- hexagonal AlAgNiZr (P$\bar{6}$m2, #187): PBEsol min. optical phonon freq. at Γ (imag. as negative) 101.8 1/cm, phonon-limited basal-plane resistivity at room temperature 38.65 μΩ-cm, phonon resistivity ρ$_{ph}$ parallel to c at room temperature 103.0 μΩ-cm, electron-phonon coupling strength λ 0.329, electron mean free path (EMFP) at room temperature 4.835 nm
- rhombohedral Ga$_3$RuCaLi (R3m, #160), (0001) plane strained biaxially by -0.75%: PBEsol min. optical phonon freq. at Γ (imag. as negative) 107.2 1/cm
- tetragonal Zn$_4$Cu$_6$VTa (I4/mmm, #139), sheared by +2.4% between the [110] and [001] axes: PET-OMAD-S (machine-learned potential) min. optical phonon freq. at Γ (imag. as negative) 85.30 1/cm
- MgLa2VO6 (R-3): HSE06 min. optical phonon freq. at Γ (imag. as negative) -78.69 1/cm